Computed values

[PBEsol on r²SCAN+rVV10 geometries] freestanding rutile-type GeO2 (P42/mnm) nanosheet with (100) faces and a thickness of 6 cation layers, 2×2 cell, with 3 H2O taken up on each face per 51 Å² cell (remark: not checked against measurements; sensitive to the arrangement of H): magnitude of the vacuum potential step across the slab = 0.00 eV
[r²SCAN on r²SCAN+rVV10 geometries] slab model of the antipolar orthorhombic Pbca Hf0.5Zr0.5O2 (201) surface (free-standing, 8 cation layers), indexed on a 10.0 × 5.2 × 5.1 Å cell, Hf and Zr in alternate planes, with 6 H2O taken up on each face per 75 Å² cell (remark: not checked against measurements; some molecules are loosely bound and turn easily; sensitive to the arrangement of H): magnitude of the vacuum potential step across the slab = 0.23 eV